First-principles data

the reaction C2* → 2 C* on Si-terminated hexagonal MoSi2(10-11) by rev-vdW-DF2 (remark: this method missed its lab check; the surface itself rearranges; a lower path, on which other bonds change too, may exist) => reaction barrier measured from the adsorbed reactant 2.15 eV
vacuum-separated HfO2 (110) slab containing 6 cation planes and constructed from the tetragonal structure (space group P42/nmc), 2 oxygen per 26 Å² of each face exchanged for 2 fluorine apiece, indices for lattice parameters 3.6, 3.6 and 5.2 Å by HSE06 on r2SCAN+rVV10 geometries (remark: not checked against measurements; it may have no barrier to the lower form; the bare film was held to its symmetry; only metastable) => ΔE per O → 2 F exchange vs. the bare slab (HF in, H2O out, negative if favorable) -2.654 eV, ionisation potential shift relative to the clean slab (measured from the bulk valence band maximum, averaged over the two faces) 0.05 eV
intermediate formed when WF6 undergoes gas-phase ligand exchange with BCl3 to yield WClF5 and BCl2F, S = 0, new bonds formed and old bonds not yet broken by PW6B95-D3(BJ)//ωB97X-D3(BJ) (remark: not checked against measurements) => enthalpy at 298 K with respect to the infinitely separated reactants 56.5 kJ mol⁻¹
hafnium atom replacing tungsten in a free-standing 2H-WSe2 monolayer by rev-vdW-DF2 => stable charge state at midgap Fermi level -1 e
ordered Hf0.5Zr0.5O2 in Cmmm, No. 65, Ti(Zr) defect, at the chemical-potential limit giving the lowest formation energy, Δμ(Ti) = -7.8 eV, Δμ(Zr) = -9.04 eV (elemental references) by r2SCAN with HSE06 band edges + a polaron self-interaction correction (remark: the host itself is unstable; the chemical potentials are unsure; not checked against measurements) => defect formation energy of the +1 charge state for EF at the valence band edge -0.42 eV
aqueous-phase HF2⁻ attack cleaving the Si–O linkage of a SiF3-OAs(OH)2 cluster representing arsenic-doped oxide, plus 3 explicit H2O, etchant conc. 1 M, proceeding associatively by ωB97M-V/C-PCM//B3LYP-D4 (remark: this method missed its lab check) => maximum Gibbs energy rise from the reactants or any minimum to a later transition state at 25 °C 26.4 kJ mol⁻¹, log₁₀(k_TST/s⁻¹) per bond (25 °C, [etchant] = 1 M) 8.2
surface dissociation step AlBr2I* + * → AlBrI* + Br* on Al/Sc-terminated Al3Sc(111) by RPBE//rev-vdW-DF2 => reaction barrier measured from the adsorbed reactant 0.33 eV, ETS relative to the gas-phase reactant -0.89 eV
alpha-Al2O3, H(i)–V(Al) center, charge 0, spin 1, about C1 symmetry, nucleus: Al with 6 O at 1.82 to 1.99 Å, 4.91 Å from the atom with the most spin by PBEsol on HSE06 geometries (remark: the ground state is unsure) => ²⁷Al quadrupolar coupling constant 3.27 MHz, Voronoi spin population of the atom -0.003 electrons
glassy Ga2O3, Ga atom (bonded to 5 O at 1.87 to 2.14 Å), defect-free, melt-quenched sample 3 by HSE06 on r2SCAN geometries (remark: such values missed their lab check; a learned potential made the glass) => ⁷¹Ga quadrupole coupling C_Q (eQV_zz/h) -18.2 MHz
amorphous In-Ga-Zn oxide (In:Ga:Zn = 2:2:1), O atom (bonded to 1 In, 1 Ga and 1 Zn; 3.16 Å from the defect) at interstitial H (charge +1; as a hydroxyl; nearest metals Zn at 2.4 Å, Zn at 2.4 Å, In at 2.7 Å, In at 3.4 Å and Ga at 3.5 Å) by r2SCAN (remark: not checked against measurements; a learned potential made the glass; without the cell's charged background, about 0.2 eV higher per unit of positive charge; with the core hole its sign may differ) => initial-state O 1s binding energy relative to the average for oxygen in the defect-free film -0.15 eV, O 1s BE shift (initial state only, same atom, defective minus pristine) 0.22 eV
otherwise H-terminated Si(001)-(2×1), reaction SiCl3* + H* → SiCl2* + HCl(g) (elimination from an adsorbed fragment; the group's Cl leaves with the other site's H) at neighbouring atoms of two dimers in one row (Si-SiCl3 and Si-H), 2.36 nm² slab cell by r2SCAN+rVV10 (remark: not checked against measurements) => reaction energy to separated products at the most favorable site found 2.11 eV
loss of F⁻ from BrF3 on gas-phase electron attachment to leave neutral BrF2 by B2GP-PLYP-D3(BJ)//ωB97X-D3(BJ) (remark: not checked against measurements) => thermodynamic threshold (T = 0 K) -1.12 eV